First-principles data

At the r2SCAN+rVV10 level, SiHCl3 on the bare ruthenium (0001) surface (coverage 0.99 per nm², intact) (remark: at best metastable, as a reacted form is lower in r2SCAN+rVV10) shows a shortest bond from adsorbate Cl to surface Ru of 2.68 Å, a maximum change in Si–Cl bond length upon adsorption of 0.013 Å and a maximum change in Si–H bond length upon adsorption of 0.002 Å.

At the r2SCAN+rVV10 level, GeCl4 on unpassivated RuAl(110) (coverage 1.00 per nm², reacted: split into GeCl (on Ru) and 3 × Cl (on Al and Ru), 3 Ge-Cl bonds opened) shows a shortest bond from adsorbate Cl to surface Ru of 2.41 Å, a shortest bond from adsorbate Cl to surface Al of 2.40 Å and a shortest bond from adsorbate Ge to surface Ru of 2.30 Å.

According to vdW-DF2, MoCl5 on unpassivated RuO2(110) (coverage 0.85 per nm², intact) (remark: at best metastable, as a reacted form is lower in r2SCAN+rVV10) has a shortest bond from adsorbate Cl to surface Ru of 2.50 Å.